Computed values

Hf₃Ti₄N₇ (R3̄m), H_N center (site 4 of 4), 4.76% H / r²SCAN+D3(BJ) / mean density of states in a window of roughly ±0.4 eV centred on EF 0.355 states/eV per atom
Ba₂Sr₂SnS₅ (Cm) / r2SCAN / density 4.097 g/cm3 / mean distance to the closest neighbouring atom 2.937 angstrom / a-axis lattice constant 13.80 angstrom / cell parameter along the b axis 6.175 angstrom / c 9.781 angstrom / ∠(a, c) of the conventional cell 134.8 deg
Sr₂Au₃Ga₆ (P6̄2m) / r2SCAN / atomic volume 21.3 Å3/atom
CdHg₂STe₂ (Cmc2₁) / HSE06 / computed band gap 0.62 eV
Mn₅FePt₂Ni₈ (P1̄) / MACE-MPA-0 (machine-learned potential) / transverse elastic wave velocity in the polycrystal 2.769 km s⁻¹ / Debye temperature from elastic constants 397.3 K
In₂Si₂P₃Br₃, Cd_In center in a sheet, 25% Cd / PBEsol (remark: doubtful) / work function φ 5.74 eV
Y₄CS₃ (I4/mmm) / PBEsol / C33 238.2 GPa / C44 49.65 GPa / Hill-averaged Poisson ratio 0.228 / polycrystalline longitudinal sound velocity 6.342 km s⁻¹ / transverse elastic wave velocity in the polycrystal 3.765 km s⁻¹ / Debye temperature from elastic constants 461.6 K
MoMn2Ga (Fm-3m) / PBEsol / softest optical mode frequency at q = 0 (negative if unstable) 162.1 cm^-1
BaSr₂Fe₂O₆ (I4/mmm), (101) slab, 3.8 Å film / HSE06 (remark: not the ground state; doubtful: this k-mesh is coarse for a metal) / electron affinity χ 1.91 eV
VPt2S3Se3 (Cm), sheet, 1 layer / HSE06+D3(BJ) / largest local spin magnetic moment μ_spin 1.302 Bohr magnetons
CaFeSn₃ (I4mm) / PBEsol / transverse elastic wave velocity in the polycrystal 1.661 km s⁻¹ / Debye temperature from elastic constants 194.6 K
CaLaAgTe3 (P21/m), (010) surface, 8.7 Å film / PBEsol / electron affinity χ 3.74 eV
Ni₂MnFe (C2) / r2SCAN / mean density of states in a window of roughly ±0.4 eV centred on EF 0.679 states/eV per atom / spin polarisation near the Fermi level -54.54 % / largest local spin magnetic moment μ_spin 3.660 Bohr magnetons
TlNiGaF₆ (P312), (112̄0) slab, 5.2 Å film / HISS / electron affinity χ 1.83 eV
NiAs-type aluminium phosphide, Si_P center, 2.78% Si / HSE06 / mean density of states in a window of roughly ±0.4 eV centred on EF 0.141 states/eV per atom
Pt₂NiCu₃ (C2/m), (100) slab, 15.6 Å film / HSE06 / mean density of states in a window of roughly ±0.2 eV centred on EF 0.377 states/eV per atom
AgBSe₂ (I4̄2d) / MS1 / conduction-band effective mass 0.23 m_e
Zn2SnSe2S2 (P2) / r2SCAN / conduction-band effective mass 0.19 m_e
KHfO₃ (C2/c), (010) slab, 11.4 Å film / HSE12s / VBM depth below vacuum 2.97 eV
Hf₂Ni₃CuAl₂ (P3m1) / PET-OMat-S (machine-learned potential) / atomic volume 14.6 Å3/atom
ZrPd₂Ag (P4/mmm) / PBEsol / compression modulus 160 GPa
molybdic oxide-II, P_Mo center, 25% P / PBEsol+SOC / total spin moment per cell 1 Bohr magnetons / largest local spin magnetic moment μ_spin 0.500 Bohr magnetons / largest absolute orbital contribution to an atom's magnetic moment 0.002 Bohr magnetons
LaNi₄B (P3̄1m), P_B center, 1 in 6 / r2SCAN / mean density of states in a window of roughly ±0.4 eV centred on EF 0.566 states/eV per atom
KYRuH₆ (F4̄3m), Sr_K center, 1 in 8 / HSE06 (remark: doubtful) / total spin moment per cell 0.250 Bohr magnetons / largest local spin magnetic moment μ_spin 0.017 Bohr magnetons
Zr₆FeGa₂ (P6̄2m), Pb_Ga center, 1 in 6 / HSE06 / mean density of states in a window of roughly ±0.4 eV centred on EF 0.789 states/eV per atom
LaZn3Si (I4mm), neutral La-on-Zn antisite (4-fold site), 25-atom cell / optPBE-vdW / mean density of states in a window of roughly ±0.4 eV centred on EF 0.365 states/eV per atom
RuNi (P3m1) / PBEsol / mean density of states in a window of roughly ±0.4 eV centred on EF 1.368 states/eV per atom
In3AlGaP2As3 (Pm) / r2SCAN / conduction-band effective mass 0.08 m_e
K₂ScRuO₆ (Fm3̄m), Sr_K center, 1 in 8 / TPSS (remark: doubtful: it includes the strain energy of another functional's geometry) / substitution energy E_sub -4.13 eV
titania (P3₁21), Cl_O center, 1 in 18 / r2SCAN (remark: doubtful: it includes the strain energy of another functional's geometry) / substitution energy E_sub 3.00 eV
dimagnesium tricarbide (Pnnm), Ag_Mg center, 1 in 16 / HSE06 / computed widest DOS gap near the Fermi level EF 1.647 eV / computed electronic gap between occupied and empty levels 0.430 eV / total spin moment per cell 1 Bohr magnetons / largest local spin magnetic moment μ_spin 0.084 Bohr magnetons
MgRu6As4 (P-6m2), Pt substituting for Ru (4-fold site), 1 in 18 / vdW-DF-cx (remark: doubtful: it includes the strain energy of another functional's geometry) / substitution energy E_sub -0.46 eV